Simulation summary

[rev-vdW-DF2] Mo(NH3)P(PF3)4* dissociation to Mo(NH3)P(PF3)3* + PF3* on β-Mo2N(001) (Mo/N termination): Mo-P distance in the transition state (breaking bond) = 3.40 Å, magnitude of the transition state's imaginary frequency (rigid slab) = 66 cm-1, net Bader charge on the adsorbate in the transition state = -1.36 e, zero-point correction to the forward barrier = -0.06 eV